Simulation summary

Formula & Symmetry & Theory & Remark & Formation energy referenced to the Pm-3m phases of BaSnO3 and BaZrO3 [meV atom⁻¹] \\
\hline
SnZrBa2O6 & Fm-3m, cubic & DFT-HSE06 & doubtful: the cell and its end members may not have kept one structure & -23.66 \\